When solid Al2Mg(acac)4(OiPr)4 (molecular crystal, space group Ccce, 2 formula units per primitive cell) is calculated with rev-vdW-DF2 (remark: this method missed its lab check on differences between like compounds), the ΔZPVE (solid → vapor) is -4.2 kJ mol⁻¹. We ran rev-vdW-DF2 on solid Mn(C3HF4)(CO)5 (C3HF4 has SMILES FC(F)=[C-]C(F)F) (molecular crystal, space group P21/c, 4 formula units per primitive cell) (remark: this method missed its lab check on differences between like compounds) and found that its ΔZPVE (solid → vapor) is -3.7 kJ mol⁻¹. We ran rev-vdW-DF2 on the sublimation Rh2(C11H19N2)4(s) → Rh2(C11H19N2)4(g) (C11H19N2 has SMILES CC(C)(C)c1cc(C(C)(C)C)[n-]n1) (molecular crystal, space group C2/c, 2 formula units per primitive cell) (remark: this method missed its lab check on differences between like compounds) and found that its ΔZPVE (solid → vapor) is -1.1 kJ mol⁻¹. When the sublimation Zn2(C9H18NO)2(Et)2(s) → Zn2(C9H18NO)2(Et)2(g) (C9H18NO has SMILES CC1(C)CCCC(C)(C)N1[O-]) (molecular crystal, space group P-1, Z = 1 per primitive cell, ordered model of a disordered crystal) is calculated with rev-vdW-DF2 (remark: this method missed its lab check on differences between like compounds), the ΔZPVE (solid → vapor) is -2.3 kJ mol⁻¹. When solid Re(C10H15)(CO)3 (C10H15 has SMILES CC1=C(C)CC(C)=C(C)[CH-]1) (molecular crystal, space group P21/c, 4 formula units per primitive cell, hypothetical packing copied from the Mn analogue) is calculated with rev-vdW-DF2 (remark: this method missed its lab check on differences between like compounds), the ΔZPVE (solid → vapor) is -2.8 kJ mol⁻¹.